1. Ni2AsI (space group No. 160): PET-OMat-S (machine-learned potential) formation energy 0.11 eV per atom
2. Ta2NbC3 (space group C2/m): PET-OMat-S (machine-learned potential) formation energy -0.61 eV per atom
3. Mn2Sb2O5 (space group No. 164): DFT-LDA (remark: doubtful: it includes the strain energy of another functional's geometry) formation energy -1.07 eV per atom
4. Y4InN5 (space group No. 71): PET-OMat-S (machine-learned potential) formation energy -1.37 eV per atom
5. Cd4HgS5 (space group No. 119): TPSS formation energy -0.51 eV per atom
6. W2SeO9 (space group No. 65): GGA-PBEsol (remark: doubtful: it includes the strain energy of another functional's geometry) formation energy -1.56 eV per atom
7. defect chalcopyrite mercury gallium selenide: GGA-PBEsol formation energy -0.49 eV per atom
8. Ge2ZrNbO6 (space group P4/mmm): GGA-PBE formation energy -1.91 eV per atom
9. InGe2SbTe5 (space group P3m1): rVV10 formation energy -0.14 eV per atom
10. Hg5S4Se (space group No. 44): SevenNet-0+D3(BJ) (machine-learned potential) formation energy -0.20 eV per atom
11. SbGa3N2AsP (space group No. 8): GGA-PBEsol formation energy -0.08 eV per atom
12. GeMo2SnTe6 (space group R3): DFT-LDA (remark: doubtful: it includes the strain energy of another functional's geometry) formation energy 0.15 eV per atom
13. ScIn2GaO6 (space group No. 146): vdW-DF formation energy -2.18 eV per atom
14. HfZr2N3 (space group No. 63): GGA-PBEsol formation energy -1.97 eV per atom
15. ZrCuGa2 (space group No. 129): PET-MAD-S 1.6 (machine-learned potential) formation energy -0.38 eV per atom
16. TlPbI3 (thallium lead iodide) (space group No. 221): LDA+SOC (remark: doubtful: it includes the strain energy of another functional's geometry) formation energy -0.62 eV per atom
17. Mo6GaSb (space group No. 200): rev-vdW-DF2 (remark: doubtful: it includes the strain energy of another functional's geometry) formation energy -0.02 eV per atom
18. AlInO3 (space group R-3c): SevenNet-l3i5 (machine-learned potential) formation energy -2.19 eV per atom
19. B4N3As (space group No. 187): DFT-LDA formation energy 0.07 eV per atom
20. Mg5Se4Te (space group No. 119): r²SCAN (remark: doubtful: it includes the strain energy of another functional's geometry) formation energy -1.37 eV per atom
21. Sr2HfZrO6 (space group No. 12): GGA-PBEsol formation energy -3.44 eV per atom
22. Nb2W2CN3 (space group No. 65): GGA-PBEsol formation energy -0.53 eV per atom
23. LiLaI4 (space group No. 26): PET-MAD-S 1.6 (machine-learned potential) formation energy -1.75 eV per atom
24. SnGeS2 (space group Pmc21): rVV10 formation energy -0.52 eV per atom